Formula; Theory; Remark; ω_max(Γ) [cm-1]
CdI2-type GeI2; r2SCAN+rVV10; without LO-TO splitting; 175